Calculations on zirconium grain-boundary diffusion along the CSL Σ5 (210)[001] symmetric tilt boundary in face-centred cubic aluminum with RPBE (remark: the same calculation in r2SCAN missed its lab check; may depend on the cell's width) yield a Zr interstitial(cy) migration barrier along [12̄0] of 1.30 eV.